Simulation summary

- NbTaLi2O6 in R3, No. 146, Zr_Ta defect, 1 in every 4 substituted: LDA net spin magnetisation per cell 0.999 μB, max. atomic spin moment m_s 0.094 μB
- ScSbS3, isolated sheet: PBEsol lattice parameter a 3.778 Å, separation of the outermost nuclei along the surface normal 6.134 Å